First-principles data

| compound | symmetry | system | expt. | method | density [g/cm³] | mean NN distance [angstrom] | shortest N–neighbor distance in the first coordination shell [angstrom] | distance from N to its farthest first-shell neighbor [angstrom] |
|---|---|---|---|---|---|---|---|---|
| HgCdC4N4S4 | I-4 | +3% uniaxial strain along [100] | unstrained HgCdC4N4S4 (I-4): density 3.25 g/cm³ (calculated from X-ray cell) | DFT-r2SCAN | 3.139 | 1.476 | 1.166 | 1.167 |